First-principles data

Cs2TiClBr5 [I4mm], (100) surface, 14.9 Å film / hybrid DFT (HSE06) / electron affinity 4.35 eV
ordered In0.875Ga0.125Se, 2D sheet / hybrid DFT (HSE06) (remark: doubtful) / electron affinity 4.09 eV
ordered Cd0.25Zn0.75S [R3m], (11-20) surface, film thickness 9.6 Å / HISS / electron affinity 3.37 eV
RbBiF6 [R-3], (11-20) surface, 3.9 Å film / r2SCAN+SOC / electron affinity 5.79 eV
SiTe [C2], sheet, 2 layers / rVV10 / electron affinity 4.01 eV
ordered Sb2S0.5Te2.5 [Cm], 2D sheet, layer count 1 / DFT (LDA) (remark: doubtful) / electron affinity 4.41 eV
Ga6Te4SeS [Cm], 2D sheet, layer count 1 / N12 (remark: doubtful) / electron affinity 3.41 eV
CuSe2Cl [P21/c], sheet, 3 layers / r2SCAN-L / electron affinity 4.86 eV
ZnCd2Mg2S5 [Imm2], (100) surface, film thickness 8.0 Å / vdW-DF2 / electron affinity 4.35 eV
AlBa3N3 [P6_3/m], (0001) surface, film thickness 11.1 Å / HISS / electron affinity 1.66 eV
Zn2CdSTe2 [P3m1], (11-20) surface, film thickness 4.2 Å / DFT (PBEsol) / electron affinity 3.29 eV
ilmenite SnZnO3, (11-20) surface, film thickness 5.3 Å / hybrid DFT (HSE06) / electron affinity 4.74 eV
Hg2CdSeO6 [P-1], (100) surface, film thickness 11.9 Å / DFT (r2SCAN) / electron affinity 5.40 eV
Ag5SrSe4 [Immm], (100) surface, film thickness 8.4 Å / DFT (PBEsol) / electron affinity 4.32 eV
Zn2Ge3O8 [C2/m], (100) surface, film thickness 4.8 Å / DFT (PBEsol) / electron affinity 3.61 eV
FeAsSe [P2_1/c], (001) surface, film thickness 10.8 Å / hybrid DFT (HSE06) / electron affinity 4.46 eV
Ga2CdGeO6 [C2/c], (001) surface, film thickness 5.2 Å / vdW-DF2 / electron affinity 5.70 eV
Pb5SSe2Te2 [Immm], (010) surface, film thickness 9.3 Å / DFT (r2SCAN) / electron affinity 3.72 eV
GaFrSSe [P-1], (100) surface, film thickness 5.5 Å / DFT (r2SCAN) / electron affinity 1.92 eV
Cd3LiRbO4 [Cm], (010) surface, film thickness 7.3 Å / hybrid DFT (HSE06) / electron affinity 3.10 eV
SrSbS2I [P2_1/m], (010) surface, film thickness 7.9 Å / DFT (r2SCAN) / electron affinity 3.01 eV
PbCdSe2 [P63mc], (10-10) surface, 11.0 Å film / DFT (PBEsol) / electron affinity 4.05 eV
Ga2InBAs4 [R3m], (11-20) surface, film thickness 7.8 Å / hybrid DFT (HSE06) / electron affinity 3.82 eV
Sn2CaS3 [I4/mmm], (110) surface, film thickness 11.4 Å / hybrid DFT (HSE06) / electron affinity 2.63 eV
Rb2HOCl [P2_1/m], (010) surface, film thickness 4.4 Å / hybrid DFT (HSE06) / electron affinity 1.14 eV
CaBa2TeO6, (110)-cut slab, ca. 12 Å thick / HISS+SOC / electron affinity 2.45 eV
HPbOI [Pnma], (010) surface, film thickness 8.3 Å / r2SCAN+rVV10 / electron affinity 2.24 eV
MoMgF6 [C2/m], 2D sheet, layer count 1 / HSE03 / electron affinity 5.55 eV
TiSrO3 [P2_1/m], (010) surface, film thickness 7.7 Å / hybrid DFT (HSE06) / electron affinity 1.09 eV; vs measured: TiSrO3 (perovskite, Pm-3m): electron affinity = 4.1 eV
NaO2Cl [C2/c], (100) surface, film thickness 8.7 Å / TASK / electron affinity 1.24 eV
FeCaGe2O6 [C2/c], (001) surface, film thickness 7.8 Å / hybrid DFT (HSE06) (remark: doubtful: this k-mesh is coarse for a metal) / electron affinity 2.76 eV
Al2Cs2P2S [C2/m], (010) surface, film thickness 5.9 Å / hybrid DFT (HSE06) / electron affinity 2.01 eV